## Al2SiS in I-42d
GGA-PBEsol results
bulk modulus K: 69 GPa

## FeMnS2 in P-4m2, #115
HSEsol results
magnetic moment per atom: 1.75 μB/atom

## osmium ditelluride, (010)-cut slab, about 13 Å thick, with sulfur in place of the outermost tellurium
HSE06 hybrid DFT results
calculated energy band gap: 0.00 eV

## Ni6CoTi in P4/mmm, #123
DFT-LDA results
magnetic moment per atom: 0.41 μB/atom

## AlZr2Sc in P4/mmm, #123, manganese atom occupying a zirconium lattice site, 1 out of 16
SevenNet-0 (machine-learned potential) results
ΔE_sub: 0.70 eV

## NaGeP in P3m1, #156, neutral germanium on the phosphorus site, 72-atom supercell, referenced to the pure elements
GGA-PBEsol results
energy of formation: 1.16 eV

## disodium peroxide in P63/mmc, #194, (11-20) surface, thickness t = 7.4 Å
r2SCAN meta-GGA results
calculated minimum direct band gap: 2.233 eV

## GaCo3Sc4 in P4/mmm, #123, neutral cobalt on the gallium site, 32-atom supercell
BEEF-vdW results
DOS within ~0.4 eV of EF: 0.538 states/eV per atom
spin polarization around the Fermi energy: 13.81 %
cell spin magnetic moment: 3.712 μB
max. atomic spin moment ms: 0.921 μB